silver selenide (100) [Cmcm, #63], 6.9 Å film by HSE06@PBE => calculated minimum direct energy gap 2.094 eV [observed: bulk Ag2Se (P212121): band gap = 0.07 eV (approximate)]
stibiocolumbite (SbNbO4), substitutional tin impurity at the antimony site, 12.5% Sn by DFT-r2SCAN (remark: doubtful) => max. atomic spin moment ms 0.111 μB
ordered In0.5Ga0.5P0.25As0.75 [R3m, #160], substitutional mercury impurity at the indium site (next to 3 As and 1 P), 1 in 8 by DFT-r2SCAN (remark: doubtful: the moment doesn't fit the electron count, so bands are partly filled on this k-mesh) => total spin magnetic moment of the cell 0.556 μB, max. atomic spin moment ms 0.068 μB
ordered Mg0.25Zn0.75S0.25Se0.25Te0.5 [Pm, #6] by PET-OMat-S (machine-learned potential) => bulk modulus K 47 GPa
In2AlP2Sb (010) [Imm2, #44], 4.2 Å film by PW91 (remark: doubtful: it includes the strain energy of another functional's geometry) => γ_surf 0.45 J m⁻²
zinc-blende InAs [F-43m], Ge substituting for As, 25% Ge by SCAN (remark: doubtful) => total spin magnetic moment of the cell 0.458 μB, max. atomic spin moment ms 0.109 μB
ordered In0.5Ga0.5Te0.5Se0.5 [Ima2, #46] by DFT-r2SCAN (remark: doubtful: the cell and its end members may not have kept one structure) => E_mix (ref. InGaSe2 and InGaTe2, both I4/mcm) 10.54 meV/atom
RbMoRuAs2 (100) [I-4m2, #119], 7.8 Å film by DFT-PBE => density of electronic states g(E) within roughly 0.2 eV on either side of the Fermi level 1.023 states/eV per atom
NaAlSi (100) [P4/nmm, #129], 12.3 Å film by DFT-r2SCAN => ionization energy 3.44 eV
ZnSiN2 [R3m] by PBE+D3(BJ) => a-axis length 3.060 Å, lattice parameter c 15.56 Å
fcc cobalt by DFT-PBE => a-axis length 3.520 Å, ρ_calc 8.976 g/cm³, nearest-neighbor distance averaged over all atoms 2.489 Å, average nearest-neighbor distance around Co (CN = 12) 2.489 Å [observed: a = 3.561 Å (cubic), density = 8.8 g/cm³ (fcc, 298 K)]
ordered Si0.5Ge0.5 [Pm, #6], substitutional phosphorus impurity at the silicon site (site 4 of 4), 1 in 16 by DFT-PBE => a-axis length 6.828 Å, lattice constant b 4.001 Å, lattice parameter c 6.836 Å, doped-site bond distance d_avg, averaged over the 4 nearest neighbours 2.413 Å, volume change per atom -0.213 %
Ga3As2Sb (100) [Imm2, #44], 6.2 Å film by DFT-PBEsol => EA 4.81 eV
CuAl6 (100) [C2/m, #12], 8.9 Å film by DFT-PBE => nearest-neighbor distance averaged over all atoms 2.675 Å, distance between the top and bottom atomic planes of the slab 7.708 Å, minimum nearest-neighbour distance 2.626 Å
GaBP2 (11-20) [R3m, #160], 3.5 Å film by DFT (LDA) => γ_surf 0.72 J m⁻²
CsI, (001) film, about 8 Å thick, with Rb for the outermost Cs by DFT-PBE => calculated energy band gap 3.82 eV
half-Heusler yttrium platinum bismuthide, neutral bismuth vacancy, 24-atom cell, from the pure elements by LAK (remark: doubtful: it includes the strain energy of another functional's geometry) => formation enthalpy 2.57 eV
GaVGe2 (11-20) [P3m1, #156], 8.2 Å film by DFT-PBEsol => nearest-neighbor distance averaged over all atoms 2.506 Å, distance between the top and bottom atomic planes of the slab 7.115 Å, minimum nearest-neighbour distance 2.431 Å
ordered AlP0.75As0.25 (010) [Cm, #8], 5.9 Å film by DFT-PBEsol => EA 5.23 eV
CuPt-ordered GaAs0.5Sb0.5 (11-20) [R3m, #160], 10.6 Å film by DFT-PBE => nearest-neighbor distance averaged over all atoms 2.528 Å, distance between the top and bottom atomic planes of the slab 9.281 Å, minimum nearest-neighbour distance 2.455 Å
moncheite (platinum ditelluride), neutral tellurium vacancy, 27-atom cell, Pt-rich by MACE-MPA-0 (machine-learned potential) => formation enthalpy 1.03 eV
CrPAs (100) [C2/m, #12], 3.6 Å film by DFT-PBEsol (remark: doubtful) => γ_surf 1.42 J m⁻²
SrAlGe (11-20) [P-6m2, #187], 8.6 Å film by DFT-r2SCAN => density of electronic states g(E) within roughly 0.2 eV on either side of the Fermi level 0.446 states/eV per atom
LaNi2As2 [Cmme, #67], substitutional cobalt impurity at the nickel site (4-fold site), 1 in 12 by MS2 => density of electronic states g(E) within roughly 0.4 eV on either side of the Fermi level 0.437 states/eV per atom, spin polarization P close to the Fermi level -2.01 %, total spin magnetic moment of the cell 1.663 μB, max. atomic spin moment ms 1.411 μB